The P_Si–Ge_Si center in α-quartz silica (space group P3221, #154) (charge 0, spin 1/2, about C1 symmetry, nucleus: O with 1 Si at 1.60 Å and 1 Ge at 1.78 Å, 1.78 Å from the atom with the most spin, the lower in isotropic coupling's size of 2 such) was studied in DD-PBE0 on HSE06 geometries (remark: this charge is never the stable one), where its isotropic hyperfine parameter a for ¹⁷O equals -65.0 MHz, its anisotropic ¹⁷O hyperfine coupling constant b (A∥ = a + 2b) equals -7.32 MHz, its ¹⁷O quadrupole coupling constant equals -6.20 MHz and its Voronoi spin population of the atom equals 0.044 electrons.